First-principles data

Compound & Case & Method & Remark & Result \\
\hline
ligand-transfer intermediate in the gas-phase reaction ReF6 + AlH3 → ReHF5 + AlH2F & doublet, both the original and the newly formed bonds present & ωB97X-D3(BJ) & - & entropy at 298 K and 1 bar relative to the separated reactants -138.0 J/(mol K); Re-Al distance (additional bond between the two reactants) 3.03 Å; Re-Al Mayer bond order (additional bond between the two reactants) 0.17; total Hirshfeld charge on the first reactant's atoms -0.19 e; net spin population on the first reactant's atoms 1.00 \\
post-reaction complex of the abstraction TiBr4 + GeH3 → TiBr3 + GeH3Br in the gas phase & S = 1/2 & ωB97X-D3(BJ) & - & entropy at 298 K and 1 bar relative to the separated reactants -125.4 J/(mol K); total Hirshfeld charge on the first reactant's atoms -0.27 e; net spin population on the first reactant's atoms 0.99 \\
prereaction complex for the ligand exchange WO2Cl2(g) + AlH(CH3)2(g) → WH(O)2Cl(g) + Al(CH3)2Cl(g) & in the singlet electronic state & ωB97X-D3(BJ) & - & entropy at 298 K and 1 bar relative to the separated reactants -174.2 J/(mol K); W-Al distance (additional bond between the two reactants) 2.83 Å; W-Al Mayer bond order (additional bond between the two reactants) 0.19; O-Al distance (additional bond between the two reactants) 1.82 Å; O-Al Mayer bond order (additional bond between the two reactants) 0.72; total Hirshfeld charge on the first reactant's atoms -0.13 e \\
prereaction complex for the ligand exchange SiHCl2CH3(g) + Al(CH3)3(g) → SiHCl(CH3)2(g) + Al(CH3)2Cl(g) & in the singlet electronic state & ωB97X-D3(BJ) & - & entropy at 298 K and 1 bar relative to the separated reactants -161.1 J/(mol K); total Hirshfeld charge on the first reactant's atoms 0.20 e \\
an intermediate of the gas-phase ligand exchange Ti(CH3)Cl3 + AlH(CH3)2 → TiH(CH3)Cl2 + Al(CH3)2Cl & singlet, with both the old and the new bonds & ωB97X-D3(BJ) & - & entropy at 298 K and 1 bar relative to the separated reactants -174.5 J/(mol K); Ti-Al distance (additional bond between the two reactants) 2.98 Å; Ti-Al Mayer bond order (additional bond between the two reactants) 0.22; total Hirshfeld charge on the first reactant's atoms -0.02 e \\
gas-phase adduct of Rh(NH2)F5 with NH3 preceding protonolysis to Rh(NH2)2F4 and HF & S = 1/2 & ωB97X-D3(BJ) & spin-contaminated & entropy at 298 K and 1 bar relative to the separated reactants -136.6 J/(mol K); F-N distance (additional bond between the two reactants) 2.11 Å; F-N Mayer bond order (additional bond between the two reactants) 0.32; total Hirshfeld charge on the first reactant's atoms -0.48 e; net spin population on the first reactant's atoms 1.76 \\
the reactant complex of the gas-phase protolysis Zr(NH2)3Cl + NH3 → Zr(NH2)4 + HCl & singlet & ωB97X-D3(BJ) & - & entropy at 298 K and 1 bar relative to the separated reactants -130.8 J/(mol K); total Hirshfeld charge on the first reactant's atoms -0.24 e \\
ligand-transfer intermediate in the gas-phase reaction CuI + AlH(CH3)2 → CuH + Al(CH3)2I & singlet state, after bond formation but before bond cleavage & ωB97X-D3(BJ) & - & entropy at 298 K and 1 bar relative to the separated reactants -156.4 J/(mol K); Cu-Al distance (additional bond between the two reactants) 2.44 Å; Cu-Al Mayer bond order (additional bond between the two reactants) 0.36; total Hirshfeld charge on the first reactant's atoms 0.16 e \\
reactant complex of the gas-phase reaction HfCp2Cl2 + SiH(OSiH3)3 → HfHCpCl2 + Si(OSiH3)3(cyclo[CHCHCHCHCH]) & singlet; second reactant: a molecular model of a hydride; surface modeled: silica & ωB97X-D3(BJ) & - & entropy at 298 K and 1 bar relative to the separated reactants -183.9 J/(mol K); total Hirshfeld charge on the first reactant's atoms 0.12 e \\
product complex of the gas-phase ligand exchange Mo(CH2CHCH2)Cp(CO)2 + TiCl4 → MoCpCl(CO)2 + Ti(CH2CHCH2)Cl3 & in the singlet electronic state & ωB97X-D3(BJ) & - & entropy at 298 K and 1 bar relative to the separated reactants -165.5 J/(mol K); Mo-Cl distance (additional bond between the two reactants) 2.53 Å; Mo-Cl Mayer bond order (additional bond between the two reactants) 0.53; total Hirshfeld charge on the first reactant's atoms 0.31 e \\
prereaction complex for the ligand exchange RuH2Cl2(g) + SiH4(g) → RuH3Cl(g) + SiH3Cl(g) & S = 1 & ωB97X-D3(BJ) & - & entropy at 298 K and 1 bar relative to the separated reactants -139.0 J/(mol K); Ru-Si distance (additional bond between the two reactants) 2.72 Å; Ru-Si Mayer bond order (additional bond between the two reactants) 0.28; Ru-H distance (additional bond between the two reactants) 2.19 Å; Ru-H Mayer bond order (additional bond between the two reactants) 0.14; total Hirshfeld charge on the first reactant's atoms -0.10 e \\
gas-phase adduct of WCl5 with PH3 preceding protonolysis to W(PH2)Cl4 and HCl & S = 1/2 & ωB97X-D3(BJ) & - & entropy at 298 K and 1 bar relative to the separated reactants -148.2 J/(mol K); total Hirshfeld charge on the first reactant's atoms -0.29 e; net spin population on the first reactant's atoms 0.98 \\